SbO<sub>2</sub>At in Cmcm, orthorhombic ((001) biaxial strain, ε = +2%) was studied in r2SCAN+D3(BJ), where its distance from antimony to the furthest atom in its first coordination sphere equals 2.093 Å and its strain along the (001) plane normal equals -0.978 %.
Ga5Al3Sb4As4 in Amm2 (+1.5% uniaxial strain along [100]) was studied in r²SCAN, where its distance from antimony to the furthest atom in its first coordination sphere equals 2.641 Å and its mean strain normal to the load axis equals -0.343 %.
Within r²SCAN, BaSbAs in Amm2, orthorhombic (at a pressure of 4.5 GPa) is found to have a distance from antimony to the furthest atom in its first coordination sphere of 3.570 Å and a relative volume variation of -9.587 %.